Q: What does r²SCAN+rVV10 give for AlN(10-10) with one OH on each top Al and one H on each top N, with adsorbed PH₃ (molecular adsorption, coverage 1.08 nm⁻²) (remark: the surface is metastable, as it has a lower form)?
A: The nearest nonbonded approach of adsorbate P to surface H is 2.77 Å and the largest change in P-H bond length on adsorption is -0.003 Å.